First-principles data

PBEsol predicts that PdIrSi (space group Amm2, orthorhombic) has a formation enthalpy of -0.53 eV atom⁻¹.
PBE+U predicts that Rb3CoNiO4 (space group Cmcm) has a formation enthalpy of -1.39 eV atom⁻¹.